Computed values

With r²SCAN, we obtain for Ni4ScP2 (space group #136) an E_form of -0.9 eV/atom. Calculations on hafnium disulphide (HfS2) (space group #166) with r2SCAN+rVV10 yield an E_form of -1.8 eV/atom. Calculations on W2GaC (space group P63/mmc) with r²SCAN yield an E_form of 0.1 eV/atom. Calculations on Al3GaSb4 (space group #215) with r²SCAN yield an E_form of -0.3 eV/atom.